Calculated properties

- monoclinic ordered Sn0.25Ge0.25Si0.5O2 in Pm: SevenNet-l3i5 (machine-learned potential) energy of formation -2.02 eV per atom
- tetragonal Na4OBr2 in I4/mmm: PBEsol energy of formation -1.51 eV per atom
- ZnGaSnSb3 in Imm2: BEEF-vdW (remark: doubtful: it includes the strain energy of another functional's geometry) energy of formation -0.05 eV per atom
- rhombohedral CdPbO3 in R-3: r2SCAN energy of formation -1.13 eV per atom
- orthorhombic VW2GeSi5 in Fmm2: HSE06 (remark: doubtful: it includes the strain energy of another functional's geometry) energy of formation -0.33 eV per atom
- trigonal Ta2WCo9 in P-3m1: r2SCAN (remark: doubtful: it includes the strain energy of another functional's geometry) energy of formation -0.01 eV per atom
- HgZnSn2Sb4 in I-4: r2SCAN energy of formation -0.05 eV per atom
- rhombohedral CoPtCu12 in R-3: PBEsol (remark: not the ground state) energy of formation 0.02 eV per atom
- orthorhombic W2MoVO8 in Cmm2: HSE06 (remark: doubtful: it includes the strain energy of another functional's geometry) energy of formation -2.02 eV per atom
- orthorhombic Rb3NbSe2Te2 in Fmm2: r2SCAN+rVV10 energy of formation -1.14 eV per atom
- orthorhombic Ta5VCo10 in Immm: PET-OMat-S (machine-learned potential) energy of formation -0.19 eV per atom
- cubic Ti6In2Se in Fm-3m: TM energy of formation -0.36 eV per atom